Computed values

Crystal & Symmetry & Case & Theory & Lowest Γ-point phonon frequency excluding acoustic modes (imaginary reported as negative) [cm⁻¹] \\
\hline
SnGe & Pmna & -1% uniaxial strain along [010] & DFT (PBEsol) & 32.77 \\
Au2In2BiSb & P-4m2 & +3% biaxial strain in the (001) plane, other dimensions held & DFT (PBEsol) & 37.25 \\